Calculated properties

[r2SCAN] intermetallic RuPd3Al4 in P4/mmm, No. 123: 11 component of the elastic stiffness tensor in Voigt notation = 269 GPa, 12 component of the elastic stiffness tensor in Voigt notation = 139 GPa, 13 component of the elastic stiffness tensor in Voigt notation = 146 GPa, 33 component of the elastic stiffness tensor in Voigt notation = 237 GPa, 44 component of the elastic stiffness tensor in Voigt notation = 97.3 GPa, 66 component of the elastic stiffness tensor in Voigt notation = 104 GPa
[r2SCAN] Sr3In2GeSi in Imm2, No. 44: 44 component of the elastic stiffness tensor in Voigt notation = 22.8 GPa, 55 component of the elastic stiffness tensor in Voigt notation = 27.7 GPa, 66 component of the elastic stiffness tensor in Voigt notation = 30.5 GPa
[r²SCAN+rVV10] La3SbS2 in Immm, No. 71: 11 component of the elastic stiffness tensor in Voigt notation = 127 GPa, 12 component of the elastic stiffness tensor in Voigt notation = 20.9 GPa, 13 component of the elastic stiffness tensor in Voigt notation = 75.9 GPa, 22 component of the elastic stiffness tensor in Voigt notation = 173 GPa, 23 component of the elastic stiffness tensor in Voigt notation = 20.2 GPa, 33 component of the elastic stiffness tensor in Voigt notation = 126 GPa
[r2SCAN] La4YAu5 in P4/mmm: 11 component of the elastic stiffness tensor in Voigt notation = 101 GPa, 12 component of the elastic stiffness tensor in Voigt notation = 60.2 GPa, 13 component of the elastic stiffness tensor in Voigt notation = 61.8 GPa, 33 component of the elastic stiffness tensor in Voigt notation = 110 GPa, 44 component of the elastic stiffness tensor in Voigt notation = 20.1 GPa, 66 component of the elastic stiffness tensor in Voigt notation = 23.7 GPa
[r²SCAN+rVV10] Sr3P (strontium phosphide) in R-3m, No. 166: 11 component of the elastic stiffness tensor in Voigt notation = 37.2 GPa, 12 component of the elastic stiffness tensor in Voigt notation = 14.4 GPa, 13 component of the elastic stiffness tensor in Voigt notation = 4.9 GPa, 33 component of the elastic stiffness tensor in Voigt notation = 30.3 GPa, 44 component of the elastic stiffness tensor in Voigt notation = 3.1 GPa, 14 component of the elastic stiffness tensor in Voigt notation = 4.0 GPa
[r²SCAN+rVV10] La5Sb3Br in P6_3/mcm, No. 193: 11 component of the elastic stiffness tensor in Voigt notation = 124 GPa, 12 component of the elastic stiffness tensor in Voigt notation = 45.2 GPa, 13 component of the elastic stiffness tensor in Voigt notation = 33.4 GPa, 33 component of the elastic stiffness tensor in Voigt notation = 102 GPa, 44 component of the elastic stiffness tensor in Voigt notation = 35.6 GPa
[r²SCAN+rVV10] C4H10N16O8 in P-1: 11 component of the elastic stiffness tensor in Voigt notation = 38.2 GPa, 12 component of the elastic stiffness tensor in Voigt notation = 9.3 GPa, 13 component of the elastic stiffness tensor in Voigt notation = 18.4 GPa, 22 component of the elastic stiffness tensor in Voigt notation = 30.6 GPa, 23 component of the elastic stiffness tensor in Voigt notation = 10.7 GPa, 33 component of the elastic stiffness tensor in Voigt notation = 90.3 GPa
[r2SCAN] intermetallic ZrCoIr2 in P4/mmm, No. 123: 11 component of the elastic stiffness tensor in Voigt notation = 285 GPa, 12 component of the elastic stiffness tensor in Voigt notation = 170 GPa, 13 component of the elastic stiffness tensor in Voigt notation = 201 GPa, 33 component of the elastic stiffness tensor in Voigt notation = 340 GPa, 44 component of the elastic stiffness tensor in Voigt notation = 134 GPa, 66 component of the elastic stiffness tensor in Voigt notation = 170 GPa